First-principles data

## Rh2CuGe [P4/mmm]
r2SCAN results
per-atom electron population of the occupied Ge(4p) states: 2.7
Ge 4p-band center vs. EF (occupied states): -4.93 eV

## RbBaRhH6 [F-43m]
r2SCAN results
electric field gradient (EFG) Vzz at rubidium nuclei: 0.00 ×10²¹ V/m²
electric field gradient (EFG) Vzz at barium nuclei: 0.00 ×10²¹ V/m²
electric field gradient (EFG) Vzz at rhodium nuclei: 0.00 ×10²¹ V/m²
electric field gradient (EFG) Vzz at hydrogen nuclei: 1.00 ×10²¹ V/m²
ηQ(H): 0.07
absolute value of eQV_zz/h at the hydrogen nucleus: 0.069 MHz

## Ra₂ScPuO₆ [Fm-3m]
r2SCAN results
computed bandgap energy: 1.0 eV

## Sc₃Ag [Immm]
r2SCAN results
volume-normalized absorption cross section of a small nanosphere in water (400–700 nm): 24 μm²/μm³
volume-normalized absorption cross section of a small nanosphere in water (700–1350 nm): 7.3 μm²/μm³